Computed values

an isolated pair of neutral Cs and Ir atoms, lowest electronic state found, spin-unrestricted / scalar-relativistic LDA (remark: unlike r2SCAN's) / net number of unpaired electrons at 2.2 Å: 0.00
isolated system of one neutral phosphorus atom and one neutral bismuth atom, lowest electronic state found, spin-unrestricted / scalar-relativistic r2SCAN / net number of unpaired electrons at 1.4 Å: 0.00 / net number of unpaired electrons at 1.5 Å: 0.00 / net number of unpaired electrons at 1.6 Å: 0.00 / net number of unpaired electrons at 1.8 Å: 0.00 / net number of unpaired electrons at 2 Å: 0.00 / net number of unpaired electrons at 2.2 Å: 0.00
isolated system of one neutral titanium atom and one neutral iodine atom, lowest electronic state found, spin-unrestricted / scalar-relativistic Hartree-Fock (remark: unlike r2SCAN's) / net number of unpaired electrons at 0.25 Å: 3 / net number of unpaired electrons at 1.6 Å: 3
isolated system of one neutral cobalt atom and one neutral tellurium atom, lowest electronic state found, spin-unrestricted / scalar-relativistic r2SCAN / net number of unpaired electrons at 0.3 Å: 1 / net number of unpaired electrons at 0.4 Å: 1 / net number of unpaired electrons at 0.45 Å: 1 / net number of unpaired electrons at 0.5 Å: 1 / net number of unpaired electrons at 0.6 Å: 1 / net number of unpaired electrons at 0.7 Å: 1
isolated system of one neutral argon atom and one neutral bismuth atom, lowest electronic state found, spin-unrestricted / scalar-relativistic r2SCAN / net number of unpaired electrons at 0.3 Å: 1 / net number of unpaired electrons at 0.35 Å: 1 / net number of unpaired electrons at 0.4 Å: 1 / net number of unpaired electrons at 0.45 Å: 1 / net number of unpaired electrons at 0.5 Å: 3 / net number of unpaired electrons at 0.6 Å: 3
isolated system of one neutral iron atom and one neutral ruthenium atom, lowest electronic state found, spin-unrestricted / scalar-relativistic r2SCAN / net number of unpaired electrons at 1.5 Å: 2 / net number of unpaired electrons at 1.6 Å: 4 / net number of unpaired electrons at 1.8 Å: 4 / net number of unpaired electrons at 2 Å: 6
isolated system of one neutral zirconium atom and one neutral technetium atom, lowest electronic state found, spin-unrestricted / scalar-relativistic r2SCAN / net number of unpaired electrons at 1.5 Å: 1 / net number of unpaired electrons at 1.6 Å: 1 / net number of unpaired electrons at 1.8 Å: 1
an isolated pair of neutral Al and Cu atoms, lowest electronic state found, spin-unrestricted / scalar-relativistic ωB97M-V (remark: unlike r2SCAN's) / net number of unpaired electrons at 1.4 Å: 0.00
isolated system of one neutral silicon atom and one neutral tantalum atom, lowest electronic state found, spin-unrestricted / scalar-relativistic r2SCAN (remark: spin-contaminated, so the true ground state's may differ) / net number of unpaired electrons at 2 Å: 1
isolated system of one neutral sodium atom and one neutral potassium atom, lowest electronic state found, spin-unrestricted / scalar-relativistic r2SCAN / net number of unpaired electrons at 0.4 Å: 2 / net number of unpaired electrons at 0.5 Å: 2 / net number of unpaired electrons at 0.6 Å: 2 / net number of unpaired electrons at 0.7 Å: 2 / net number of unpaired electrons at 0.8 Å: 0.00 / net number of unpaired electrons at 0.9 Å: 0.00
an isolated pair of neutral Al and Fe atoms, lowest electronic state found, spin-unrestricted / scalar-relativistic Hartree-Fock (remark: unlike r2SCAN's) / net number of unpaired electrons at 1.5 Å: 5
isolated system of one neutral oxygen atom and one neutral molybdenum atom, lowest electronic state found, spin-unrestricted / scalar-relativistic ωB97M-V (remark: unlike r2SCAN's) / net number of unpaired electrons at 0.15 Å: 0.00 / net number of unpaired electrons at 0.8 Å: 0.00 / net number of unpaired electrons at 1.5 Å: 2
isolated system of one neutral carbon atom and one neutral manganese atom, lowest electronic state found, spin-unrestricted / scalar-relativistic ωB97M-V (remark: unlike r2SCAN's) / net number of unpaired electrons at 0.7 Å: 1
isolated system of one neutral neon atom and one neutral tin atom, lowest electronic state found, spin-unrestricted / scalar-relativistic r2SCAN / net number of unpaired electrons at 0.2 Å: 0.00 / net number of unpaired electrons at 0.25 Å: 0.00 / net number of unpaired electrons at 0.3 Å: 0.00 / net number of unpaired electrons at 0.35 Å: 0.00 / net number of unpaired electrons at 0.4 Å: 0.00 / net number of unpaired electrons at 0.45 Å: 0.00
isolated system of one neutral fluorine atom and one neutral titanium atom, lowest electronic state found, spin-unrestricted / scalar-relativistic r2SCAN / net number of unpaired electrons at 0.4 Å: 1 / net number of unpaired electrons at 0.45 Å: 1 / net number of unpaired electrons at 0.5 Å: 3 / net number of unpaired electrons at 0.6 Å: 3 / net number of unpaired electrons at 0.7 Å: 3 / net number of unpaired electrons at 0.8 Å: 3
isolated system of one neutral boron atom and one neutral scandium atom, lowest electronic state found, spin-unrestricted / scalar-relativistic ωB97M-V (remark: unlike r2SCAN's) / net number of unpaired electrons at 0.15 Å: 0.00 / net number of unpaired electrons at 0.2 Å: 0.00
isolated system of one neutral boron atom and one neutral hafnium atom, lowest electronic state found, spin-unrestricted / scalar-relativistic r2SCAN / net number of unpaired electrons at 1 Å: 1 / net number of unpaired electrons at 1.1 Å: 1 / net number of unpaired electrons at 1.2 Å: 1 / net number of unpaired electrons at 1.3 Å: 1 / net number of unpaired electrons at 1.4 Å: 1 / net number of unpaired electrons at 1.5 Å: 1
isolated system of one neutral helium atom and one neutral chlorine atom, lowest electronic state found, spin-unrestricted / scalar-relativistic r2SCAN / net number of unpaired electrons at 2 Å: 1 / net number of unpaired electrons at 2.2 Å: 1 / net number of unpaired electrons at 2.4 Å: 1 / net number of unpaired electrons at 2.6 Å: 1
an isolated pair of neutral Co and Sn atoms, lowest electronic state found, spin-unrestricted / scalar-relativistic PBE0 (remark: unlike r2SCAN's) / net number of unpaired electrons at 0.5 Å: 1 / net number of unpaired electrons at 1.2 Å: 3 / net number of unpaired electrons at 1.5 Å: 3
isolated system of one neutral titanium atom and one neutral mercury atom, lowest electronic state found, spin-unrestricted / scalar-relativistic ωB97M-V (remark: unlike r2SCAN's) / net number of unpaired electrons at 2.6 Å: 2
isolated system of one neutral cadmium atom and one neutral osmium atom, lowest electronic state found, spin-unrestricted / scalar-relativistic CCSD(T) (remark: unlike r2SCAN's) / net number of unpaired electrons at 0.9 Å: 0.00 / net number of unpaired electrons at 1.6 Å: 0.00
isolated system of one neutral phosphorus atom and one neutral chromium atom, lowest electronic state found, spin-unrestricted / scalar-relativistic r2SCAN / net number of unpaired electrons at 0.2 Å: 1 / net number of unpaired electrons at 0.25 Å: 1 / net number of unpaired electrons at 0.3 Å: 1 / net number of unpaired electrons at 0.35 Å: 1 / net number of unpaired electrons at 0.4 Å: 1 / net number of unpaired electrons at 0.45 Å: 1
an isolated pair of neutral Zn and Te atoms, lowest electronic state found, spin-unrestricted / scalar-relativistic r2SCAN / net number of unpaired electrons at 1.5 Å: 0.00 / net number of unpaired electrons at 1.6 Å: 0.00 / net number of unpaired electrons at 1.8 Å: 0.00 / net number of unpaired electrons at 2 Å: 0.00 / net number of unpaired electrons at 2.2 Å: 0.00 / net number of unpaired electrons at 2.4 Å: 0.00
isolated system of one neutral aluminum atom and one neutral rubidium atom, lowest electronic state found, spin-unrestricted / scalar-relativistic CCSD(T) (remark: unlike r2SCAN's) / net number of unpaired electrons at 0.25 Å: 0.00 / net number of unpaired electrons at 0.4 Å: 0.00 / net number of unpaired electrons at 0.6 Å: 2 / net number of unpaired electrons at 0.7 Å: 2 / net number of unpaired electrons at 0.8 Å: 2